Calculated properties

Cd$_{8}$GaSi in P1, using the In$_{8}$GaSi cell parameters | DFT (PBEsol) | nearest-neighbor distance averaged over all atoms: 2.869 Å | avg. 1NN shell distance (Cd site): 3.249 Å
ScAl$_{2}$ in Fd$\bar{3}$m, using the TmAl$_{2}$ cell parameters | DFT (PBEsol) | nearest-neighbor distance averaged over all atoms: 2.909 Å | ⟨d⟩ from the Sc site to its 16 NNs: 3.262 Å
Ca$_{3}$RuO$_{6}$ in C2/m, using the Ba$_{3}$RuO$_{6}$ cell parameters | DFT (r2SCAN) | nearest-neighbor distance averaged over all atoms: 2.105 Å | avg. 1NN shell distance (Ca site): 2.502 Å
Fe2NiSn in P4/mmm, on the lattice of Ir2NiSn | DFT (r2SCAN) | nearest-neighbor distance averaged over all atoms: 2.720 Å | ⟨d⟩ from the Fe site to its 12 NNs: 2.746 Å
MgCoIrSn in F$\bar{4}$3m, +3% biaxial strain in (110), no Poisson relaxation | DFT (PBEsol) | nearest-neighbor distance averaged over all atoms: 2.701 Å | shortest bond length from Ir to its first coordination sphere: 2.710 Å | longest Ir bond length in the first coordination shell: 2.755 Å
BaLaAlO$_{4}$ in I4mm, using the BaLaFeO$_{4}$ cell parameters | DFT (r2SCAN) | nearest-neighbor distance averaged over all atoms: 2.128 Å | ⟨d⟩ from the Al site to its 5 NNs: 1.935 Å
cerium(III) oxide in P$\bar{3}$m1, -4.5% biaxial strain in (11$\bar{2}$0), no Poisson relaxation | DFT (PBEsol) | nearest-neighbor distance averaged over all atoms: 2.289 Å | shortest bond length from O to its first coordination sphere: 2.243 Å | longest O bond length in the first coordination shell: 2.552 Å
InAlPAs in P3m1, ε = +3% along [1$\bar{1}$00], all other strain components zero | hybrid DFT (HSE06) | nearest-neighbor distance averaged over all atoms: 2.495 Å | shortest bond length from As to its first coordination sphere: 2.466 Å | longest As bond length in the first coordination shell: 2.596 Å